DFT results

r2SCAN meta-GGA predicts that an O atom (bonded to 1 In and 2 Ga; 3.06 Å from the defect) at interstitial H (charge +1; as a hydroxyl; nearest metals Ga at 2.4 Å, Ga at 2.5 Å, In at 2.6 Å, Ga at 2.9 Å and In at 3.3 Å) in amorphous In-Ga oxide (In:Ga = 1:2) (remark: such values missed their lab check; a learned potential made the glass; includes a lasting rearrangement of the glass) has a quadrupole coupling C_Q of ¹⁷O of 4.27 MHz and a field-gradient asymmetry η of 0.34. LAK ΔSCF on r2SCAN geometries predicts that a Ga atom (with a share of the trapped electrons; neighbours O at 1.83, 1.91 and 1.94 Å; nearest metal Ga at 2.43 Å; 2.36 Å from the defect) at an O vacancy holding one H (charge -1; as H on metal; the missing O was bonded to 2 In and 1 Ga; nearest metals In at 1.6 Å, Ga at 2.4 Å, In at 2.4 Å, Ga at 2.8 Å and Zn at 3.1 Å) in amorphous InGaZnO_x (In/Ga/Zn molar ratio 2/3/1) (remark: not checked against measurements; a learned potential made the glass; metals trap two of the electrons, and in HSE06 such forms are almost never as stable as charge +1; without the cell's charged background, about 0.2 eV higher per unit of positive charge) has a core-level Ga 2p binding-energy shift (relative to its element's mean in the defect-free film) of -0.39 eV. r2SCAN+rVV10 gives the etch step (*Si)(*SiH)2Si• + CF4(g) → (*Si)(*SiH)2SiF + CF3(g) (the dangling bond taking F from CF4) on Si(110) surface with each topmost Si atom bonded to one H atom (lateral cell size: 1.25 nm²) (remark: its k-points omit Γ, so the gap may be too wide) a highest occupied level of the slab (before the step, relative to vacuum) of -5.07 eV, a lowest unoccupied level of the slab (before the step, relative to vacuum) of -3.87 eV and a highest occupied level of the slab (after the step, with any gaseous product gone, relative to vacuum) of -5.45 eV. DFT-LDA predicts that Ca and Sn co-doped wurtzite GaN (8.33% and 8.33% of cation sites, respectively) (zero external stress, single Ga40Ca4Sn4N48 SQS cell, concerted ferroelectric switching via layered hexagonal geometry) (remark: not checked against measurements) has a switching barrier of 378.8 meV per formula unit, an energy of the reversed state relative to the start, with the dopants left in place of 6.0 meV per formula unit and a spontaneous polarization (half the charge switched along c) of 128.6 μC/cm².